monoclinic hafnia in P2_1/c, substitutional Mg on the Hf site next to substitutional Ta on the Hf site, charge 0, spin 1/2, about C1 symmetry, nucleus: O with 2 Hf at 1.99 to 2.06 Å and 1 Mg at 2.01 Å, 2.77 Å from the atom with the most spin | hybrid DFT (HSE06) (remark: this charge is never the stable one) | p-projected spin magnetization within the atom's PAW sphere 0.020 electrons
aluminum nitride, substitutional O on the N site next to substitutional S on the N site, charge +1, spin 1/2, about C1 symmetry, nucleus: O with 4 Al at 1.87 to 2.04 Å, part of the defect, 1.97 Å from the atom with the most spin | hybrid DFT (HSE06) (remark: this charge is never the stable one) | p-projected spin magnetization within the atom's PAW sphere 0.049 electrons
ordered Hf0.5Zr0.5O2 in Pc, substitutional S on the O site, polar orthorhombic phase, Hf and Zr in alternate (001) planes, charge +3, spin 1/2, on the O site with 2 Hf and 1 Zr at a mean 2.11 Å, about C1 symmetry, nucleus: O with 1 S at 2.06 Å, 2 Hf at 2.21 to 2.35 Å and 2 Zr at 2.30 to 2.37 Å, 2.06 Å from the atom with the most spin | hybrid DFT (HSE06) (remark: this charge is never the stable one) | p-projected spin magnetization within the atom's PAW sphere 0.257 electrons
monoclinic gallium(III) oxide, substitutional Be on the Ga site next to substitutional Be on the Ga site, charge -1, spin 1/2, on the Ga site with 4 O at a mean 1.84 Å and the Ga site with 4 O at a mean 1.84 Å, about Cs symmetry, nucleus: Be with 4 O at 1.64 to 1.81 Å, part of the defect, 1.81 Å from the atom with the most spin, mean of 2 alike | hybrid DFT (HSE06) | p-projected spin magnetization within the atom's PAW sphere -0.007 electrons